First-principles data

| Compound | Space group | Theory | Remark | Energy of mixing from MgHfN2 and CdHfN2 in the P3m1 structure [meV/atom] |
|---|---|---|---|---|
| MgCd₂Hf₃N₆ | P31m, no. 157 | N12-SX | doubtful: it includes the strain energy of another functional's geometry | -0.088 |